DFT results

Crystal & Space group & System & Functional & Remark & Result \\
\hline
Pd3S & Cmcm & -1% biaxial strain in the (010) plane & DFT (PBEsol) & - & density of states within about 0.2 eV of the Fermi energy 0.370 states/eV per atom; E_strain 1.668 meV per atom; mean biaxial stress (tension positive) -1.821 GPa \\
Ba3Zn2Pb2Ge2 & No. 8 & - & HSE06 hybrid DFT & - & density of states within about 0.2 eV of the Fermi energy 0.122 states/eV per atom \\
RhNi2Cu2Al5 & No. 99 & (001) plane strained biaxially by +0.5% & OFR2 & - & density of states within about 0.2 eV of the Fermi energy 0.357 states/eV per atom \\
Sc3RuCoGa4 & No. 174 & (0001) plane strained biaxially by -0.8% & MS0 & - & density of states within about 0.2 eV of the Fermi energy 0.533 states/eV per atom \\
L12 Pt3Ag & No. 221 & - & r2SCAN+SOC & doubtful & density of states within about 0.2 eV of the Fermi energy 0.938 states/eV per atom \\
PtPdZnGa & No. 99 & lattice parameters set to PtPdAgGa values & DFT-LDA & - & density of states within about 0.2 eV of the Fermi energy 0.337 states/eV per atom; Fermi velocity averaged over the Fermi surface 7.189 10⁵ m/s \\
HfZr4Zn & P4/mmm & +1.5% biaxial strain in the (100) plane & DFT-LDA & - & density of states within about 0.2 eV of the Fermi energy 1.344 states/eV per atom \\
TiCo2Si6 & P-3m1 & - & revTPSS & - & density of states within about 0.2 eV of the Fermi energy 0.352 states/eV per atom \\
HfAuZn4 & No. 191 & [0001] axis strained by -2.4%, remaining dimensions unchanged & TPSS & - & density of states within about 0.2 eV of the Fermi energy 0.348 states/eV per atom \\
Cr6InP & Pm-3 & on the lattice of Cr6AlP & r2SCAN meta-GGA & - & density of states within about 0.2 eV of the Fermi energy 0.678 states/eV per atom; isotropic shear modulus μ (Hill approximation) 139.3 GPa; Young's modulus (Voigt–Reuss–Hill average) 362.6 GPa; stiffness matrix element C11 516.7 GPa; stiffness matrix element C12 198.6 GPa; stiffness matrix element C44 127.4 GPa \\
Ge3Si4C3 & No. 160 & [11-20] axis strained by +4.5%, remaining dimensions unchanged & rMS-RPBEl & - & density of states within about 0.2 eV of the Fermi energy 0.110 states/eV per atom \\
Y4PdAu2Zn & R-3m & -2% uniaxial strain along [11-20] & DFT (PBEsol) & - & density of states within about 0.2 eV of the Fermi energy 0.610 states/eV per atom; E_strain 2.373 meV per atom; uniaxial stress (tension positive) -1.738 GPa \\
Cu2Co3In3 & No. 189 & - & optPBE-vdW & - & density of states within about 0.2 eV of the Fermi energy 1.166 states/eV per atom; spin polarization near EF -60.85 %; largest atomic spin magnetic moment 1.192 μB \\
RbAg3I6 & No. 65 & P = 6 GPa & DFT (PBEsol) & - & density of states within about 0.2 eV of the Fermi energy 0.495 states/eV per atom \\
Ir2NiCu2Al5 & No. 8 & - & vdW-DF2 & - & density of states within about 0.2 eV of the Fermi energy 0.405 states/eV per atom \\
Ti3WAl2 & No. 123 & - & revTPSS & - & density of states within about 0.2 eV of the Fermi energy 0.655 states/eV per atom \\
YPd4Cu2Si & No. 166 & (0001) plane strained biaxially by -0.75% & DFT-LDA & - & density of states within about 0.2 eV of the Fermi energy 0.467 states/eV per atom \\
RuNi3Cu4 & No. 35 & - & HSE06 hybrid DFT & - & density of states within about 0.2 eV of the Fermi energy 0.347 states/eV per atom; spin polarization near EF -33.93 %; largest atomic spin magnetic moment 1.588 μB \\
AlB4NAs4 & No. 160 & P = 5 GPa & HSE06 hybrid DFT & doubtful & density of states within about 0.2 eV of the Fermi energy 0.097 states/eV per atom \\
Mn2ZnGa & No. 123 & - & DFT-LDA & - & density of states within about 0.2 eV of the Fermi energy 0.576 states/eV per atom; Fermi velocity averaged over the Fermi surface 3.533 10⁵ m/s; spin polarization near EF -24.62 %; largest atomic spin magnetic moment 2.425 μB \\
FePd2Se2 & No. 72 & - & EV93 & - & density of states within about 0.2 eV of the Fermi energy 0.429 states/eV per atom; spin polarization near EF -12.86 %; largest atomic spin magnetic moment 0.826 μB \\
Mn2BiSb3 & No. 42 & - & HSE06 hybrid DFT & - & density of states within about 0.2 eV of the Fermi energy 0.386 states/eV per atom; spin polarization near EF -25.45 %; largest atomic spin magnetic moment 4.102 μB \\
Ag8Cd & No. 139 & - & r2SCAN meta-GGA & - & density of states within about 0.2 eV of the Fermi energy 0.284 states/eV per atom \\
Fe4CoNi2 & No. 42 & +3% biaxial (001) strain at constant perpendicular cell length & r2SCAN meta-GGA & - & density of states within about 0.2 eV of the Fermi energy 0.739 states/eV per atom; spin polarization near EF -61.80 %; largest atomic spin magnetic moment 3.002 μB; E_strain 26.67 meV per atom; mean biaxial stress (tension positive) 11.27 GPa \\
HgGaSe2 & No. 140 & P = 6 GPa & HSE06 hybrid DFT & - & density of states within about 0.2 eV of the Fermi energy 0.331 states/eV per atom \\
Mo2NbTe6 & C2/m & - & optB88-vdW & - & density of states within about 0.2 eV of the Fermi energy 0.284 states/eV per atom \\
ZrTaV2O6 & R3 & - & BEEF-vdW & - & density of states within about 0.2 eV of the Fermi energy 0.327 states/eV per atom; spin polarization near EF -59.98 %; largest atomic spin magnetic moment 2.289 μB \\
YTiVIr2 & No. 119 & - & TM & - & density of states within about 0.2 eV of the Fermi energy 0.766 states/eV per atom \\
vanadium digermanide (VGe2) & No. 180 & (11-20) plane strained biaxially by +3.6% & r2SCAN meta-GGA & - & density of states within about 0.2 eV of the Fermi energy 0.645 states/eV per atom; E_strain 37.36 meV per atom; mean biaxial stress (tension positive) 10.79 GPa \\
Cd2HgSeTe2 & No. 44 & - & HSE06 hybrid DFT & - & density of states within about 0.2 eV of the Fermi energy 0.302 states/eV per atom \\
Ti3Cu2In3 & No. 189 & (0001) plane strained biaxially by -0.8% & rVV10 & - & density of states within about 0.2 eV of the Fermi energy 0.870 states/eV per atom; spin polarization near EF -23.41 %; largest atomic spin magnetic moment 0.148 μB; E_strain 1.058 meV per atom; mean biaxial stress (tension positive) -1.234 GPa \\
AlSbSe2Te & No. 156 & - & DFT-LDA & - & density of states within about 0.2 eV of the Fermi energy 0.049 states/eV per atom \\